AlNiPdHf in P6_3mc by DFT (LDA) -> ΔEf -0.8 eV atom⁻¹